{"compound": "Zr3O3N2 (1-10)", "space_group": "P-1", "method": "r2SCAN meta-GGA", "γ_surf [J/m^2]": 1.03}
{"compound": "Cr2HfO8", "space_group": "Cmcm", "system": "(100) surface", "method": "HSE06, as a correction to r2SCAN+rVV10", "HSE06-calculated ionization energy (IE) [eV]": 8.43, "HSE06 electron affinity of the most stable surface [eV]": 6.28}
{"compound": "Cd3In3As2PSe3", "space_group": "Cm", "method": "an optimally tuned hybrid (PBE-based)", "tuned short-range exact-exchange mixing parameter [%]": 26.5, "position variance ⟨r²⟩ − ⟨r⟩² of the tuning Wannier function [Å²]": 3.67}
{"compound": "Mg2TiGeO6", "space_group": "R3", "system": "ion: Cu, by: interstitial, directions: 1", "method": "HSE06 (on a learned potential's structures, which DFT didn't relax again where its forces were small, with any size correction from that potential's own relaxations, and in HSE06's lattice)", "remark": "here with no correction for the supercell's size", "HSE06 diffusion barrier for interstitial copper along the most favourable path [eV]": 0.79}
{"compound": "Y3RuO7", "space_group": "C2221", "method": "r2SCAN meta-GGA", "ρ_calc [g cm⁻³]": 5.61, "E_compound − E_competing phases [meV atom⁻¹]": -33, "atomisation energy per atom [eV atom⁻¹]": 6.54}
{"compound": "Sr3B2N4", "space_group": "Fd-3m", "method": "evGW0", "computed energy gap [eV]": 3.96}
{"compound": "RbZr4O2N3", "space_group": "P-3m1", "method": "r2SCAN meta-GGA", "ρ_calc [g cm⁻³]": 6.55, "E_compound − E_competing phases [meV atom⁻¹]": 72, "atomisation energy per atom [eV atom⁻¹]": 6.58, "N(EF) [per eV per atom]": 0.02}
{"compound": "Sc3CoSb2 (201)", "space_group": "Pnma", "method": "r2SCAN meta-GGA", "WF [eV]": 3.77}
{"compound": "HgMnO3", "space_group": "P-1", "method": "r2SCAN+U", "compression modulus [GPa]": 129}
{"compound": "RbLa4As2Te3", "space_group": "R-3m", "method": "r2SCAN meta-GGA", "net magnetic moment μ [Bohr magnetons per atom]": 0.00}
{"compound": "Ce2Ho3Pa3O16", "space_group": "P-4m2", "method": "HSE06 (on a learned potential's structures, which DFT didn't relax again where its forces were small, with any size correction from that potential's own relaxations, and in HSE06's lattice)", "HSE06-calculated migration energy Em for 3D diffusion of H_i [eV]": 0.30}
{"compound": "CsRb3MgI6", "space_group": "R-3c", "method": "r2SCAN+rVV10", "shear elastic modulus [GPa]": 6, "Young's modulus (Y) [GPa]": 16}